Computed values

*NH3 + *O → *NH2 + *OH on Co(0001)
functional: harmonic transition-state theory on optB88-vdW//rev-vdW-DF2
remark: the same calculation in rev-vdW-DF2 missed its lab check on barriers
300 °C reverse rate constant per site at unit coverages, log10(k/s⁻¹): 7.8

elementary step Al(CH3)3Cl* + Rh(CO)2* → Al(CH3)2Cl* + Rh(CH3)(CO)2* on Al/Rh-terminated RhAl(110)
functional: harmonic transition-state theory on RPBE//rev-vdW-DF2
300 °C reverse rate constant per site at unit coverages, log10(k/s⁻¹): 6.5

*Mo(CH3)Cl4 + *H → *MoCl4 + *CH4 on Mo(110)
functional: harmonic transition-state theory on rev-vdW-DF2
remark: this method missed its lab check on barriers; the path may rise further; only an estimate, as no saddle converged; a reactant or product has no intact minimum; further bonds break past the saddle
300 °C reverse rate constant per site at unit coverages, log10(k/s⁻¹): 3.5

dissociation of adsorbed CHNH2 into CNH2* and H* on Si-terminated t-WSi2(112) (tetragonal)
functional: harmonic transition-state theory on rev-vdW-DF2
remark: this method missed its lab check on barriers
300 °C reverse rate constant per site at unit coverages, log10(k/s⁻¹): 3.8

Co(TMEDA)Cl2* conversion to Co(TMEDA)Cl* by reaction with AlI3* (by-product AlClI3*) on the Al/Co-terminated CoAl(110) slab, tmeda: tetramethylethylenediamine
functional: harmonic transition-state theory on r²SCAN+rVV10//rev-vdW-DF2
remark: the same calculation in rev-vdW-DF2 missed its lab check on barriers; the energy of spin polarization is rev-vdW-DF2's; may be too high, as its change with spin is borrowed; only an estimate, as no saddle converged; the slab's lower magnetic state isn't used; further bonds break past the saddle
300 °C reverse rate constant per site at unit coverages, log10(k/s⁻¹): 10.9

the reaction Ru(Me-amd)2(CO)2* → Ru(Me-amd)2(CO)* + CO* on Ru/Si-terminated CsCl-type RuSi(110), Me-amd: N,N'-dimethylacetamidinate
functional: harmonic transition-state theory on RPBE//rev-vdW-DF2
remark: no saddle, as the path falls straight to the products
300 °C reverse rate constant per site at unit coverages, log10(k/s⁻¹): -5.2
log10 of the fraction of gas-phase collisions with the surface that lead to reaction at 300 °C: -24.8

dissociation of SiH3N(C(CH3)(NCH3))(CH3)* into SiH2N(C(CH3)(NCH3))(CH3)* and H* on Ru(0001)
functional: harmonic transition-state theory on optB88-vdW//rev-vdW-DF2
remark: the same calculation in rev-vdW-DF2 missed its lab check on barriers; it probably has a faster way to split; no saddle, as the path falls straight to the products; a reactant or product has no intact minimum
300 °C reverse rate constant per site at unit coverages, log10(k/s⁻¹): 6.0

the reaction SiClI3* → SiClI2* + I* on Si/Ti-terminated C54-TiSi2(131) (axes a < b < c)
functional: harmonic transition-state theory on optB88-vdW//rev-vdW-DF2
remark: the same calculation in rev-vdW-DF2 missed its lab check on barriers; it probably has a faster way to split; no saddle, as the path falls straight to the products; a reactant or product has no intact minimum
300 °C reverse rate constant per site at unit coverages, log10(k/s⁻¹): 1.4